{"compound": "CoSi₂", "space_group": "Fm3̄m, no. 225", "system": "off-center substitutional Ti at the Co site", "method": "DFT (r2SCAN)", "ΔV_rel, 192-site supercell [Å^3]": 10.7, "minimum interatomic distance between the defect atom and Si [Å]": 2.38, "off-center displacement of the Ti defect atom [Å]": 0.90, "Q_Bader(Ti), defect atom [e]": 1.13}